First-principles data

[GGA-PBE] orthorhombic TaNbAsP(010) surface (space group Imm2), 5.1 Å thick film: work function = 4.43 eV
[GGA-PBE] tetragonal HfZrN2(110) surface (space group P4/mmm), 4.6 Å thick film: work function = 2.83 eV